Calculated properties

formula, space group, case, experiment, functional, remark, calculated VBM–CBM gap [eV]
hexagonal zinc(II) sulfide, -, "(10-10) facet, 16.4 Å slab", "bulk ZnS (2H, P63mc): band gap 3.91 eV (2 K, gap at Gamma)", HSE06@PBE, -, 3.48
PdAg3, P-6m2, -, -, PBE, -, 0.00
La2O3, P-3m1, -, "band gap 6.0 eV (indirect, approximate)", PBE+D3(BJ), -, 3.87
In2GaSb3, P3m1, "(11-20) surface, 6.8 Å film", -, PBEsol, doubtful: the gap is so narrow that the bands may be crossed or inverted, 0.07
corundum-type indium sesquioxide, "R-3c, No. 167", -, optical gap 3.7 eV (corundum (α)), rSCAN, -, 1.76
CuPt-ordered GaAlAs2, R3m, -, -, HSE06@PBE, -, 1.57
beryllium dichloride, "P-3m1, No. 164", "2D sheet, 2-layer slab", -, PBE+D3(BJ), -, 5.87
Mo5Se7Te3, "Cm, No. 8", -, -, HSE06@PBE, -, 1.09